Calculated properties

At the PET-OMat-S (machine-learned potential) level, ordered K₀.₅Na₀.₅SnBr₃ in #146 shows a shear modulus (Hill average) of 3.22 GPa, a Young's modulus (Hill average) of 8.28 GPa, an elastic constant C11 of 12.04 GPa, an elastic constant C12 of 6.08 GPa, an elastic constant C13 of 3.55 GPa and an elastic constant C33 of 8.64 GPa.
At the PBEsol level, K3HCl2 in P-3m1 shows a shear modulus (Hill average) of 9.32 GPa, a Young's modulus (Hill average) of 23.46 GPa, an elastic constant C11 of 26.73 GPa, an elastic constant C12 of 10.13 GPa and an elastic constant C13 of 11.47 GPa.
At the SevenNet-l3i5 (machine-learned potential) level, MgPd₂Ga in #123 shows a shear modulus (Hill average) of 29.05 GPa, a Young's modulus (Hill average) of 81.12 GPa, an elastic constant C11 of 162.7 GPa, an elastic constant C12 of 102.8 GPa, an elastic constant C13 of 120.8 GPa and an elastic constant C33 of 161.5 GPa.
According to PBEsol, Pd5Au2Cu in I4/mmm has a shear modulus (Hill average) of 55.97 GPa, a Young's modulus (Hill average) of 153.1 GPa, an elastic constant C11 of 291.9 GPa, an elastic constant C12 of 117.8 GPa, an elastic constant C13 of 169.0 GPa and an elastic constant C33 of 239.4 GPa.
At the PET-OMat-S (machine-learned potential) level, Ir₂PtNi in #119 shows a shear modulus (Hill average) of 122.8 GPa, a Young's modulus (Hill average) of 320.1 GPa, an elastic constant C11 of 389.6 GPa, an elastic constant C12 of 220.1 GPa, an elastic constant C13 of 198.5 GPa and an elastic constant C33 of 423.4 GPa.
At the PET-OMAD-S (machine-learned potential) level, HfNbAs in #129 (remark: doubtful: the cell is unstable against strain in DFT) shows a shear modulus (Hill average) of 39.39 GPa, a Young's modulus (Hill average) of 109.0 GPa, an elastic constant C11 of 187.8 GPa, an elastic constant C12 of 182.5 GPa, an elastic constant C13 of 89.80 GPa and an elastic constant C33 of 308.3 GPa.
At the SevenNet-l3i5 (machine-learned potential) level, Sc₃Se₂Te₂ in #12 shows a shear modulus (Hill average) of 22.08 GPa, a Young's modulus (Hill average) of 54.63 GPa, a Poisson's ratio (Hill average) of 0.237, a longitudinal speed of sound in a polycrystal of 3.608 km/s, a transverse speed of sound in a polycrystal of 2.118 km/s and an elastic Debye temperature of 234.7 K.
According to SevenNet-0 (machine-learned potential), NbRhPtZn in #119 has a shear modulus (Hill average) of 27.75 GPa, a Young's modulus (Hill average) of 79.35 GPa, an elastic constant C11 of 202.8 GPa, an elastic constant C12 of 176.7 GPa, an elastic constant C13 of 172.7 GPa and an elastic constant C33 of 253.7 GPa.
According to PET-OMat-S (machine-learned potential), Ag₂CdSiS₄ in #121 has a shear modulus (Hill average) of 17.53 GPa, a Young's modulus (Hill average) of 47.71 GPa, an elastic constant C11 of 72.05 GPa, an elastic constant C12 of 49.10 GPa, an elastic constant C13 of 49.15 GPa and an elastic constant C33 of 74.70 GPa.
At the SevenNet-l3i5 (machine-learned potential) level, NaRb₂TeF in #123 shows a shear modulus (Hill average) of 9.85 GPa, a Young's modulus (Hill average) of 25.72 GPa, an elastic constant C11 of 41.21 GPa, an elastic constant C12 of 7.38 GPa, an elastic constant C13 of 17.58 GPa and an elastic constant C33 of 31.20 GPa.
At the PET-OMat-S (machine-learned potential) level, Sr₄NiPtZn₂N₂ in #139 shows a shear modulus (Hill average) of 26.54 GPa, a Young's modulus (Hill average) of 69.11 GPa, a highest zone-centre vibration of the computed cell of 796.2 cm⁻¹, an energy of mixing from Sr2NiZnN and Sr2PtZnN in the P4/mmm structure of -4.312 meV/atom, a Poisson's ratio (Hill average) of 0.302 and a longitudinal speed of sound in a polycrystal of 4.045 km/s.
At the SevenNet-0+D3(BJ) (machine-learned potential) level, YTeH in #187 shows a shear modulus (Hill average) of 46.38 GPa, a Young's modulus (Hill average) of 114.0 GPa, an elastic constant C11 of 122.8 GPa, an elastic constant C12 of 31.92 GPa, an elastic constant C13 of 43.93 GPa and an elastic constant C33 of 150.6 GPa.